Calculated properties

* LaIrGaN (P4/nmm, No. 129): PET-OMAD-S (machine-learned potential) formation energy -0.80 eV/atom
* CaMg3Zn (I4mm): AM05 formation energy -0.03 eV/atom
* LiCa₂AlO₄ (I-42m, No. 121): AM05 (remark: doubtful: it includes the strain energy of another functional's geometry) formation energy -2.70 eV/atom
* Hf₃TiRu₂Pt₂Sb₄ (C2, No. 5): DFT-r2SCAN formation energy -0.92 eV/atom
* Ga₃AlN₃P (P3m1, No. 156): PET-OMat-S (machine-learned potential) formation energy -0.42 eV/atom
* ScRhNiCd (F-43m): DFT-PBEsol formation energy -0.45 eV/atom
* InGa₃TeSeS₂ (Cm, No. 8): SCAN (remark: doubtful: it includes the strain energy of another functional's geometry) formation energy -0.56 eV/atom
* Sc₂SbS (R-3m, No. 166): DFT-PBEsol formation energy -1.46 eV/atom
* HfNi2Cu (I-4m2): SevenNet-l3i5 (machine-learned potential) formation energy -0.40 eV/atom
* Pt₅Au (P4/mmm, No. 123): PET-OMat-S (machine-learned potential) formation energy 0.01 eV/atom
* Na₂CaO₂ (P-3m1, No. 164): DFT-r2SCAN formation energy -2.08 eV/atom
* Re₃Si (Pm-3n, No. 223): DFT-PBEsol formation energy 0.22 eV/atom; vs measured: Re3Si (phase not stated): formation enthalpy = -52.72 kJ/mol
* CuScTe₂ (I-42d, No. 122): DFT-r2SCAN formation energy -0.76 eV/atom
* Ti₃Pt₃GeSi₂ (Imm2, No. 44): DFT-PBEsol formation energy -0.96 eV/atom
* MnScAlS₂Se₂ (P1, No. 1): DFT (LDA) formation energy -1.06 eV/atom
* defect chalcopyrite zinc aluminum selenide: DFT-PBEsol formation energy -0.80 eV/atom
* CoAu3 (R-3m): OFR2 (remark: doubtful: it includes the strain energy of another functional's geometry) formation energy 0.17 eV/atom
* ScAgSeTe (R-3m): DFT-PBEsol formation energy -0.88 eV/atom
* K2PbSnP2 (P3m1): DFT-r2SCAN formation energy -0.43 eV/atom
* LaPtPdAu (Pmmm, No. 47): DFT-HSE06 (remark: doubtful: it includes the strain energy of another functional's geometry) formation energy -0.86 eV/atom
* Rh₂CuAl₂ (P3m1, No. 156): DFT (LDA) formation energy -0.50 eV/atom
* TiSnTaS6 (P3m1): DFT-r2SCAN (remark: doubtful: it includes the strain energy of another functional's geometry) formation energy -1.03 eV/atom
* Co₅Pt (Cmmm, No. 65): rVV10 (remark: doubtful: it includes the strain energy of another functional's geometry) formation energy 0.02 eV/atom
* ZrPtS₃Te (P3m1, No. 156): vdW-DF2 formation energy -0.85 eV/atom
* Al3As2Sb (Imm2): DFT (LDA) (remark: doubtful: it includes the strain energy of another functional's geometry) formation energy -0.34 eV/atom
* Sr₂Ga₃Al₄Si (P-4m2, No. 115): DFT-PBEsol formation energy -0.33 eV/atom
* KNaCa₂Cl₂Br₄ (Amm2, No. 38): DFT (LDA) formation energy -2.33 eV/atom
* Mg2Zr2Au2AgZn (P-4m2): DFT-r2SCAN formation energy -0.45 eV/atom
* NbCo₂Sn (Fm-3m, No. 225): DFT-HSE06 formation energy -0.28 eV/atom
* RbLi₂SbBr₆ (R-3, No. 148): mBEEF formation energy -1.43 eV/atom
* SnPb5Si2 (I-4): DFT-PBEsol formation energy 0.36 eV/atom
* MoWSe2Te2 (P-6m2): DFT-PBEsol (remark: doubtful: it includes the strain energy of another functional's geometry) formation energy -0.34 eV/atom